| Formula | Symmetry | Theory | Average interband ε₂ between 800 and 2500 nm |
|---|---|---|---|
| Nb-Pt-Cu-Zn compound NbPtCuZn | No. 216 | r²SCAN | 26 |
| Ni-Ru-Ir compound NiRuIr | No. 44 | r²SCAN | 101 |
| zirconium carbide Zr2C | No. 164 | r²SCAN | 31 |
| barium indium gallium germanide Ba3InGaGe2 | No. 44 | r²SCAN | 11 |
| Hf-Zr-Ni-Al compound HfZrNi4Al2 | No. 187 | r²SCAN | 23 |
| Ti2NbSi6 | C222 | r²SCAN | 25 |
| Mg-Ni-Bi compound MgNiBi | No. 129 | r²SCAN | 17 |
| V-Ga-Al compound V6Ga2Al | No. 2 | r²SCAN | 43 |
| MgRuIn | Cmcm | r²SCAN | 19 |
| Sr-Cu-Sn compound SrCuSn6 | No. 123 | r²SCAN | 56 |
| Sc-Zr-Ni compound Sc4ZrNi5 | No. 123 | r²SCAN | 15 |
| Ti-Rh-Zn-Sn compound TiRh4Zn2Sn | No. 123 | r²SCAN | 20 |